DD-PBE0 on HSE06 geometries run on zincite (ZnO), Cu_Zn-F_O complex, charge +1, spin 1/2, about Cs symmetry, nucleus: Zn with 4 O at 1.96 to 1.97 Å, 3.32 Å from the atom with the most spin, mean of 2 alike (remark: the isotropic part lacks core polarization) finished: isotropic part of the zinc-67 hyperfine coupling = -1.30 MHz, Zn-67 anisotropic HFCC A_dip (A∥ = A_iso + 2A_dip) = 0.25 MHz